| Formula | Symmetry | Case | Method | Remark | Result |
|---|---|---|---|---|---|
| TaNbP2 | Imm2 | Hf substituting for Nb, under -2% of biaxial strain in the (001) plane ({001} on the underlying tetragonal axes), 20% Hf | TPSS | - | calculated gap between the highest occupied and lowest unoccupied levels 0.000 eV |
| SnBiSbSe4 | R3m | neutral Se-on-Bi antisite, 28-atom cell | rev-vdW-DF2 | - | calculated gap between the highest occupied and lowest unoccupied levels 0.000 eV |
| orthorhombic WMo<sub>3</sub>S<sub>8</sub> | Imm2, no. 44 | Fe<sub>Mo</sub> (site 1 of 2), 1 in 6 | HSEsol | - | calculated gap between the highest occupied and lowest unoccupied levels 0.034 eV; total magnetic moment per cell 2 μB; largest on-site spin moment 2.923 μB |
| GaAlBAs3 | P3m1 | Hg substituting for Ga (site 1 of 2), 1 in 6 | PBE+D3 | - | calculated gap between the highest occupied and lowest unoccupied levels 0.000 eV |
| trigonal Ga<sub>3</sub>Al<sub>3</sub>As<sub>5</sub>Sb | P3m1, no. 156 | - | r2SCAN+D3(BJ) | - | calculated gap between the highest occupied and lowest unoccupied levels 0.097 eV |
| cubic InN | - | N<sub>i</sub><sup>×</sup>, 32-atom cell | r2SCAN+D4 | doubtful: the moment doesn't fit the electron count, so bands are partly filled on this k-mesh | calculated gap between the highest occupied and lowest unoccupied levels 0.000 eV |
| trigonal InGaAlSb<sub>3</sub> | P3m1, no. 156 | Ga<sub>Al</sub><sup>×</sup>, 24-atom cell | PBEsol | - | calculated gap between the highest occupied and lowest unoccupied levels 0.000 eV |
| orthorhombic PbSbO<sub>2</sub>Cl | Cmcm, no. 63 | In<sub>Pb</sub>, 1 in 6 | r2SCAN | - | calculated gap between the highest occupied and lowest unoccupied levels 0.936 eV |
| ZrCoBi | F-43m | neutral Bi-on-Co antisite, 24-atom cell | PBE | - | calculated gap between the highest occupied and lowest unoccupied levels 0.000 eV |
| YScN2 | P3m1 | Mn substituting for Sc (site 3 of 3), 1 in 9 | PBE | doubtful: the moment doesn't fit the electron count, so bands are partly filled on this k-mesh | calculated gap between the highest occupied and lowest unoccupied levels 0.000 eV |
| trigonal SnSiC<sub>2</sub> | P3m1, no. 156 | Va<sub>C</sub><sup>×</sup> (site 4 of 6), 36-atom cell | PBE+D3(BJ) | - | calculated gap between the highest occupied and lowest unoccupied levels 0.000 eV |
| tetragonal HfO<sub>2</sub> | P4<sub>2</sub>/nmc, no. 137 | F<sub>O</sub>, 25% F | HSE06 | - | calculated gap between the highest occupied and lowest unoccupied levels 0.049 eV |
| tetragonal In<sub>2</sub>GaAlSb<sub>4</sub> | P-4m2, no. 115 | Si<sub>Ga</sub>, 1 in 4 | PBEsol+D3 | - | calculated gap between the highest occupied and lowest unoccupied levels 0.000 eV |
| hexagonal Na<sub>3</sub>Bi | P6<sub>3</sub>/mmc, no. 194 | Bi<sub>i</sub><sup>×</sup>, 24-atom cell | vdW-DF-cx | - | calculated gap between the highest occupied and lowest unoccupied levels 0.000 eV |
| tetragonal K<sub>2</sub>PdCl<sub>4</sub> | P4/mmm, no. 123 | Va<sub>K</sub><sup>×</sup>, under +0.75% of biaxial strain in the (001) plane, 28-atom cell | LDA | - | calculated gap between the highest occupied and lowest unoccupied levels 0.000 eV |
| Sn2Ge7Si3 | P3m1 | neutral Sn vacancy (next to 4 Ge), 36-atom cell | HSE06 | doubtful: the moment doesn't fit the electron count, so bands are partly filled on this k-mesh | calculated gap between the highest occupied and lowest unoccupied levels 0.000 eV; total magnetic moment per cell 0.995 μB; largest on-site spin moment 0.252 μB |